Task: estimate the r²SCAN result for Ca2Rh5ZnAs2 in P4/mbm.
Answer: n(Rh 4d) per atom summed over filled states 8.5, band center ε_4d − E<sub>F</sub> of occupied Rh states -2.52 eV, n(Zn 3d) per atom summed over filled states 10, band center ε_3d − E<sub>F</sub> of occupied Zn states -7.03 eV, n(As 4s) per atom summed over filled states 1.6 and band center ε_4s − E<sub>F</sub> of occupied As states -12.76 eV

Q: What does r2SCAN+rVV10 give for ammonium aluminium borohydride in Fddd?
A: The n(N 2p) per atom summed over filled states is 4.2, the occupied N 2p band center relative to the valence band maximum is -6.58 eV, the n(H 1s) per atom summed over filled states is 0.9, the occupied H 1s band center relative to the valence band maximum is -2.79 eV, the n(Al 3p) per atom summed over filled states is 1.3 and the occupied Al 3p band center relative to the valence band maximum is -4.78 eV.